Simulation summary

EAM (force field) predicts that Ta7W in Cmmm, No. 65 has a volume per atom of 18 Å3/atom.
r2SCAN gives Ta substituting for Y in Y2Pd6P3 in P31m (1 in 6) a ΔE_sub of 3.7 eV.
r2SCAN gives a neutral In vacancy defect (11-fold site) in MgNiIn5 in P4/mmm, No. 123 (28-atom supercell) a density of states N(E) averaged over approximately EF ± 0.4 eV of 0.415 states/eV per atom.
r²SCAN+SOC gives Ga2STe2 in Imm2 (remark: doubtful: it includes the strain energy of another functional's geometry) an E_f of -0.5 eV per atom.
r2SCAN predicts that TiTa2Nb2C4 in Cm, No. 8 has an E_f of -0.8 eV per atom.
HSE06 gives Bi substituting for Ti in SnB2TiO6 in R-3, No. 148 (on 1 of 4 sublattice sites) (remark: doubtful: the cells may differ in a second way, such as a distortion that only some of them made, so their differences needn't come from the stated change) an a of 4.853 Å, a c-axis length of 17.86 Å and a ΔV/V (per-atom volumes) of 8.728 %.
PBEsol predicts that Sr4Zn2N2AsP in Pm, No. 6 has a mh* (harmonic average over directions) of 0.224 m0, an isotropic shear modulus μ (Hill approximation) of 35.13 GPa, a Hill-averaged Young's modulus of 87.66 GPa, a frequency of the highest optical mode at Γ in the computed cell of 595.1 cm-1, a mixing enthalpy with respect to P21/m Sr2ZnNAs and P21/m Sr2ZnNP of 1.790 meV per atom and an isotropic Poisson ratio (VRH) of 0.248.
AM05 gives Ir substituting for Ta in rhombohedral Ba2BiTaO6 (on 1 of 4 sublattice sites) (remark: doubtful: it includes the strain energy of another functional's geometry) a ΔE_sub of 8.4 eV.
vdW-DF-C09 gives Mo3Al2C in P4_132, No. 213 a density of states N(E) averaged over approximately EF ± 0.4 eV of 0.672 states/eV per atom.
r2SCAN predicts that a MgCdZnS3(10-10) slab in P6_3mc, No. 186 (t_film = 10.3 Å) has a surface energy σ of 0.8 J m-2.
SevenNet-0 (machine-learned potential) predicts that neutral interstitial Cd in CdZn7S6Te2 in Cm, No. 8 (32-atom cell, chemical potentials of the pure elements) has a formation enthalpy of 1.8 eV.
optB88-vdW gives As substituting for N (next to 1 Hf, 4 Nb and 1 Ti) in HfTi2NbN4 in P4mm, No. 99 (on 1 of 16 sublattice sites) a density of states N(E) averaged over approximately EF ± 0.4 eV of 0.360 states/eV per atom.